First-principles data

We ran r2SCAN on HSE06 geometries on the complex formed by a lanthanum dopant on a hafnium site and a niobium dopant on a hafnium site in monoclinic hafnium oxide in P21/c, monoclinic (charge -1, spin 1/2, about C1 symmetry, nucleus: Nb with 7 O at 1.97 to 2.27 Å, part of the defect and with the most spin) (remark: transition-metal guests' couplings missed their lab check; much of the isotropic part may be the PAW potential's error; the PAW potential put a test molecule's isotropic part far off; the orbital term is left out, and may be large; in a test radical the isotropic part was over 25% off the all-electron value) and found that its isotropic part of the ⁹³Nb hyperfine tensor is -273 MHz.